DFT results

According to HSE06+D3(BJ), monoclinic Ce2 O8 P1 Ta1 [Cm, No. 8] has a largest single-site spin moment (m<sub>max</sub>) of 0.938 μ_B.
At the PBE+U level, tetragonal F7 K2 Mn2 Rb1 [I4/mmm, No. 139] shows a largest single-site spin moment (m<sub>max</sub>) of 4.660 μ_B.